Calculated properties

Within PBEsol on rescaled r²SCAN geometries, a free-standing 0.78 nm diameter [110] nanowire of tetragonal W2N (tungsten nitride) (I41/amd) (24 atoms/cell, cell formula W16N8, 300 K, I ∥ wire axis) (remark: not checked against measurements; partly reconstructed from the ideal cut; functionals differ widely on its moments; its moments gain little, and may vanish with more k-points) is found to have a ballistic Landauer conductance of 1.88 G₀, a ballistic electrical conductance divided by cross-section area of 0.307 ×10¹⁵ S/m², an area-normalized ballistic conductance relative to bulk of 0.339 and a conductivity relative to bulk at the same constant relaxation time of 0.109. A free-standing 1.03 nm diameter [10-10] nanowire of trigonal Pd2Al3 intermetallic (P-3m1) (38 atoms/cell, cell formula Al22Pd16, 300 K, I ∥ wire axis) was studied in r2SCAN meta-GGA (remark: not checked against measurements), where its ballistic Landauer conductance equals 2.84 G₀, its ballistic electrical conductance divided by cross-section area equals 0.266 ×10¹⁵ S/m², its area-normalized ballistic conductance relative to bulk equals 0.485 and its conductivity relative to bulk at the same constant relaxation time equals 0.184. Within PBEsol on rescaled r²SCAN geometries, a free-standing 0.48 nm diameter [100] nanowire of cubic OsAl intermetallic (Pm-3m) (4 atoms/cell, cell formula Al2Os2, 300 K, I ∥ wire axis) (remark: not checked against measurements) is found to have a ballistic Landauer conductance of 4.21 G₀, a ballistic electrical conductance divided by cross-section area of 1.82 ×10¹⁵ S/m², an area-normalized ballistic conductance relative to bulk of 1.44 and a conductivity relative to bulk at the same constant relaxation time of 1.04. Within PBEsol on rescaled r²SCAN geometries, a free-standing 0.92 nm diameter [110] nanowire of cubic Nb3Al intermetallic (Pm-3n) (28 atoms/cell, cell formula Al7Nb21, 300 K, I ∥ wire axis) (remark: not checked against measurements; functionals differ widely on its moments) is found to have a ballistic conductance at E − EF = -0.2 eV of 1.83 G₀, a ballistic conductance at E − EF = -0.1 eV of 1.34 G₀, a ballistic conductance at E − EF = +0.1 eV of 0.674 G₀ and a ballistic conductance at E − EF = +0.2 eV of 1.08 G₀. Within RPBE on rescaled r²SCAN geometries, a free-standing 0.8 nm diameter [110] nanowire of tetragonal Pt2Si (platinum silicide) (I4/mmm) (18 atoms/cell, cell formula Pt12Si6, 300 K, I ∥ wire axis) (remark: not checked against measurements; very sensitive to the Fermi level) is found to have a ballistic Landauer conductance of 1.18 G₀, a ballistic electrical conductance divided by cross-section area of 0.179 ×10¹⁵ S/m², an area-normalized ballistic conductance relative to bulk of 0.335 and a conductivity relative to bulk at the same constant relaxation time of 0.0829. Within PBEsol + non-self-consistent spin-orbit coupling on rescaled r²SCAN geometries, a free-standing 0.87 nm diameter [111] nanowire of cubic OsSi (osmium silicide) (Pm-3m) (24 atoms/cell, cell formula Os12Si12, 300 K, I ∥ wire axis) (remark: not checked against measurements) is found to have a ballistic Landauer conductance of 5.91 G₀, a ballistic electrical conductance divided by cross-section area of 0.766 ×10¹⁵ S/m², an area-normalized ballistic conductance relative to bulk of 2.23 and a conductivity relative to bulk at the same constant relaxation time of 0.746. Within PBEsol + non-self-consistent spin-orbit coupling on rescaled r²SCAN geometries, a free-standing 0.77 nm diameter [110] nanowire of tetragonal Ru2Al3 intermetallic (I4/mmm) (15 atoms/cell, cell formula Al9Ru6, 300 K, I ∥ wire axis) (remark: not checked against measurements) is found to have a ballistic Landauer conductance of 4.37 G₀, a ballistic electrical conductance divided by cross-section area of 0.729 ×10¹⁵ S/m², an area-normalized ballistic conductance relative to bulk of 1.43 and a conductivity relative to bulk at the same constant relaxation time of 1.35. A free-standing 0.92 nm diameter [10-10] nanowire of hexagonal Al3Ir intermetallic (P63/mmc) (32 atoms/cell, cell formula Al24Ir8, 300 K, I ∥ wire axis) was studied in PBEsol + non-self-consistent spin-orbit coupling on rescaled r²SCAN geometries (remark: not checked against measurements; partly reconstructed from the ideal cut), where its ballistic conductance at E − EF = -0.2 eV equals 2.03 G₀, its ballistic conductance at E − EF = -0.1 eV equals 2.43 G₀, its ballistic conductance at E − EF = +0.1 eV equals 2.52 G₀ and its ballistic conductance at E − EF = +0.2 eV equals 3.72 G₀.